According to DFT-HSE06, tetragonal Au3Cu2Ge (space group P4/mmm) has an electronic density of states near the Fermi level (within about 0.2 eV) of 0.270 states/eV per atom.
According to DFT-r2SCAN, a (11-20)-oriented hexagonal Hf4BiAsP2 surface (space group P-6m2) (3.7 Å thick film) has an electronic density of states near the Fermi level (within about 0.2 eV) of 0.483 states/eV per atom.
At the r²SCAN+SOC level, the (100) surface of TiPtPdAu (space group I-4m2) (3.9 Å film) shows an electronic density of states near the Fermi level (within about 0.2 eV) of 0.860 states/eV per atom.
According to HSE12s, a (101) film of Hf3Ru2Pd (about 12 Å thick ({310} on the underlying cubic axes)) has an electronic density of states near the Fermi level (within about 0.2 eV) of 0.499 states/eV per atom.
According to DFT-PBEsol, a film with its surfaces parallel to the (110) planes of CaScAu4 (~10 Å thick, outermost Au replaced by Cu) has an electronic density of states near the Fermi level (within about 0.2 eV) of 0.596 states/eV per atom.
At the DFT-PBEsol level, a (001)-oriented rock-salt americium phosphide surface (16.8 Å thick film) (remark: doubtful) shows an electronic density of states near the Fermi level (within about 0.2 eV) of 1.547 states/eV per atom.
At the DFT-r2SCAN level, Rh4PtGa5 (space group P4/mmm) shows an electronic density of states near the Fermi level (within about 0.2 eV) of 0.329 states/eV per atom.
According to r²SCAN+SOC, Pt8Sn (space group I4/mmm) has an electronic density of states near the Fermi level (within about 0.2 eV) of 0.917 states/eV per atom.
According to rVV10+SOC, orthorhombic GdTe3 (gadolinium tritelluride) (space group Cmcm) has an electronic density of states near the Fermi level (within about 0.2 eV) of 0.369 states/eV per atom, a highest spin moment of any atom of 6.708 μ_B and a highest atom-resolved orbital moment m_L in absolute value of 0.085 μ_B.
At the DFT (LDA) level, a (100)-oriented tetragonal ScCo4Sb2 surface (space group P42/mnm) (3.6 Å thick film) shows an electronic density of states near the Fermi level (within about 0.2 eV) of 1.885 states/eV per atom, a degree of spin polarisation around E_F of -68.81 % and a highest spin moment of any atom of 1.792 μ_B.
According to HSE12s, a (100)-oriented tetragonal ScRhPtIn surface (space group I-4m2) (10.7 Å thick film) has an electronic density of states near the Fermi level (within about 0.2 eV) of 0.345 states/eV per atom.
At the DFT-r2SCAN level, the (001) surface of Co5Pt2 (space group C2/m) (11.4 Å film) shows an electronic density of states near the Fermi level (within about 0.2 eV) of 0.780 states/eV per atom, a degree of spin polarisation around E_F of -66.30 % and a highest spin moment of any atom of 2.182 μ_B.
According to HSE12, tetragonal MnFeAl (space group I4mm) has an electronic density of states near the Fermi level (within about 0.2 eV) of 0.181 states/eV per atom, a degree of spin polarisation around E_F of 45.64 % and a highest spin moment of any atom of 3.576 μ_B.
At the r²SCAN+SOC level, a (010)-oriented orthorhombic VRh5 surface (space group Cmmm) (16.9 Å thick film) shows an electronic density of states near the Fermi level (within about 0.2 eV) of 0.884 states/eV per atom.
According to DFT-PBEsol, a (100)-oriented tetragonal ScZrSi surface (space group P4/nmm) (16.0 Å thick film) has an electronic density of states near the Fermi level (within about 0.2 eV) of 0.979 states/eV per atom.
At the DFT-r2SCAN level, the (101) surface of Pd5Cu4 (space group I4/mmm) (13.4 Å film) shows an electronic density of states near the Fermi level (within about 0.2 eV) of 0.804 states/eV per atom.
At the DFT-r2SCAN level, a (10-11)-oriented rhombohedral IrPt2Sn4 surface (space group R-3m) (10.9 Å thick film) shows an electronic density of states near the Fermi level (within about 0.2 eV) of 0.445 states/eV per atom.
At the DFT-HSE06 level, a (001)-oriented tetragonal La5SiTe4 surface (space group I4/m) (12.7 Å thick film) shows an electronic density of states near the Fermi level (within about 0.2 eV) of 0.426 states/eV per atom.
According to HISS, In4GaTe3Se2 (space group R-3m) (remark: doubtful) has an electronic density of states near the Fermi level (within about 0.2 eV) of 0.385 states/eV per atom.
According to DFT-r2SCAN, the (11-20) surface of Ti2Au2C (space group R-3m) (10.6 Å film) has an electronic density of states near the Fermi level (within about 0.2 eV) of 0.610 states/eV per atom.
According to DFT-HSE06, a (10-10)-oriented rhombohedral HfTa2Nb2 surface (space group R-3m) (10.9 Å thick film) has an electronic density of states near the Fermi level (within about 0.2 eV) of 0.878 states/eV per atom.
According to DFT-PBEsol, a film with its surfaces parallel to the (010) planes of Mn2Rh3Ge (~13 Å thick, indexed on the ordered crystal's axes) has an electronic density of states near the Fermi level (within about 0.2 eV) of 0.613 states/eV per atom, a degree of spin polarisation around E_F of 43.45 % and a highest spin moment of any atom of 3.937 μ_B.
At the DFT-r2SCAN level, a film with its surfaces parallel to the (100) planes of LaTi2Ga4 (thickness t ≈ 14 Å (ordered-cell indices), Al substitution at the outermost Ga sites) shows an electronic density of states near the Fermi level (within about 0.2 eV) of 1.003 states/eV per atom.
At the BEEF-vdW level, a (10-10)-oriented hexagonal Zr3Rh2NiGa3 surface (space group P-62m) (18.5 Å thick film) shows an electronic density of states near the Fermi level (within about 0.2 eV) of 0.647 states/eV per atom.